| Formula | Space group | Theory | Electron band mass [m_e] |
|---|---|---|---|
| SrCaMg2O8 | P-1 | LDA | 1.71 |